Calculated properties

compound  case  method  remark  adsorbate-induced shift of the vacuum level [eV]
Si$_2$H$_6$ adsorbed on H-terminated Si(110), with one H on each top Si atom  coverage 0.80 per nm², intact  r2SCAN+rVV10  -  0.01
Si$_2$H$_6$ adsorbed on hydroxylated monoclinic HfO$_2$($\bar{1}$11), with 2.3 terminal OH, 2.3 bridging OH and 2.3 H$_2$O per nm²  coverage 0.76 per nm², intact  r2SCAN+rVV10  -  -0.13
Si$_2$H$_6$ adsorbed on amorphous Si$_3$N$_4$ (NH$_2$: 4.3 nm⁻², NH: 4.3 nm⁻²)  coverage 0.86 per nm², intact  r2SCAN+rVV10  one small patch, and a learned potential made the glass; the surface is metastable, as it has a lower form  0.22
Si$_2$H$_6$ on hydroxylated anatase TiO$_2$(001) with 4.7 terminal OH per nm²  coverage 0.78 per nm², intact  r2SCAN+rVV10  the real surface's reconstruction is left out; at best metastable, as a reacted form is lower in r2SCAN+rVV10  -0.05